DFT results

DFT-PBEsol predicts that IrZrSi (Pnma, orthorhombic) has a V/N of 15.8 Å3/atom.
DFT-PBE predicts that Cd2Hg2S3Se (P3m1) (+2% biaxial strain in the (10-10) plane, other dimensions held) has an average nearest-neighbor distance ⟨dNN⟩ of 2.626 angstrom, a shortest bond length from Hg to its first coordination sphere of 2.628 angstrom and a longest Hg–neighbour distance in the first coordination sphere of 2.756 angstrom.
PBE+U gives Ca7MnRh2O12 (R32) a magnetic moment of 0.14 Bohr magnetons per atom.
HSE06@PBE gives ordered In0.75Ga0.25Se (Pm, monoclinic) a calculated lowest direct band-gap energy E_dir of 0.951 eV.
DFT-PBEsol predicts that Sn3HfS6Se2 (Cm, monoclinic) has a calculated lowest direct band-gap energy E_dir of 0.364 eV.
GFN1-xTB (tight binding) predicts that GaIn5N6 (P31m, trigonal) (under uniaxial strain of +1% in the [1-100] direction) has an energy relative to the unstrained structure of 0.461 meV/atom and a uniaxial stress (tension positive) of 0.908 GPa.
DFT-PBEsol gives HfHgCu2S4 (I-42m, tetragonal) a lowest q = 0 optical phonon frequency ν_opt (minus sign if imaginary) of 39.74 cm^-1.
DFT-PBEsol predicts that TaLi2AsO6 (R-3, rhombohedral) has a calculated electronic band gap of 2.86 eV.
DFT-PBE gives Li4H3O3I (P21/m, monoclinic) a mean I-site bond distance (CN = 7) of 2.890 angstrom.
DFT-PBEsol predicts that ordered Ba0.5Ca0.5MnBi2 (P4mm, tetragonal) (+2% biaxial strain parallel to (100)) (remark: not the ground state) has a magnetic moment of 0.98 Bohr magnetons per atom.
WC predicts that Cd4HgZnS6 (Cm) has a me* of 0.08 m0.
CHGNet 0.3.0 (machine-learned potential) gives Al2ScYO6 (P-3m1, trigonal) (-1.2% biaxial strain parallel to (10-10)) a V/N of 11.2 Å3/atom.
PBE+D3(BJ) gives VW2NbS8 (Pmm2) (+2% uniaxial strain along [100]) a longest V–neighbour distance in the first coordination sphere of 2.377 angstrom and a mean transverse normal strain of -0.352 %.
CHGNet 0.3.0 (machine-learned potential) predicts that Ba2ZrTiO6 (Amm2) (+2.25% shear strain between [010] and [100]) has an energy relative to the unstrained structure of 1.470 meV/atom and a shear stress σs of 1.445 GPa.
DFT (LDA) predicts that VTl2CS (P-6m2, hexagonal) (magnetic ordering: ferromagnetic) has a V/N of 18.7 Å3/atom.
DFT-HSE06 predicts that HfZrCrN3 (P3m1) (-0.75% uniaxial strain along [1-100]) has a calculated electronic band gap of 0.00 eV.
RPBE gives a freestanding sheet of ordered Cd0.25Mg0.75O (remark: doubtful) an electron affinity χ of 2.90 eV.
PBE+D3(BJ) predicts that MoWNbS6 (Cm, monoclinic) (+2% biaxial strain parallel to (100)) has an a of 11.87 angstrom, a unit-cell edge length b of 3.276 angstrom, a unit-cell edge length c of 9.658 angstrom, a crystal density of 5.835 g/cm3, an average nearest-neighbor distance ⟨dNN⟩ of 2.409 angstrom and a shortest bond length from W to its first coordination sphere of 2.390 angstrom.
WC gives TiSnPb2O6 (Fm-3m, cubic) (remark: doubtful: it includes the strain energy of another functional's geometry) a ΔE (vs. Pmm2 phase) of 2.91 meV/atom.
SCAN predicts that ordered PbS0.5Te0.5 (P4/mmm, tetragonal) has a V/N of 30.6 Å3/atom.
DFT-PBE gives Ni3Y2Si5 (Ibam, orthorhombic) a calculated band gap on the k-point mesh, which may exceed the true gap (0 if below 0.1 eV) of 0.00 eV.
HSEsol gives Cu5Na3O4 (Cm, monoclinic) a calculated electronic band gap of 2.24 eV.
HSE06@PBE predicts that HfGeO4 (Cmmm, orthorhombic) (under uniaxial strain of +1.5% in the [010] direction) has a calculated lowest direct band-gap energy E_dir of 3.221 eV.
HSE06@PBE predicts that a freestanding sheet of BiSbSe2Te has an electron affinity χ of 4.63 eV.
DFT (LDA) predicts that ordered MoS0.75Se0.5Te0.75 (Pm, monoclinic) has a hole conductivity effective mass (directional harmonic mean) of 1.347 m0.
HSE06@PBE gives a freestanding sheet of ordered MoS0.5Se1.5 (-1.6% equibiaxial in-plane strain) (remark: doubtful) an electron affinity χ of 3.60 eV.
DFT-r2SCAN predicts that V2Ba3O5F2 (I4/mmm, tetragonal) has a magnetic moment of 0.00 Bohr magnetons per atom.
DFT-PBE predicts that Chevrel-phase AgMo6S8 has a V/N of 18.5 Å3/atom.
DFT (LDA) gives CuIr (Cmmm, orthorhombic) a DOS within ~0.2 eV of EF of 1.075 states/eV per atom and a Fermi velocity averaged over the Fermi surface of 3.841 10⁵ m/s.
DFT-PBEsol predicts that spinel Co2NiS4 has a V/N of 13.9 Å3/atom.
DFT-PBE predicts that hexagonal close-packed Nb has a DOS within ~0.2 eV of EF of 1.399 states/eV per atom.
DFT (LDA) predicts that Bi2SbS3 (P-3m1) (at 1.5 GPa) (remark: doubtful) has a density of states at the Fermi level of 0.503 states/eV per atom.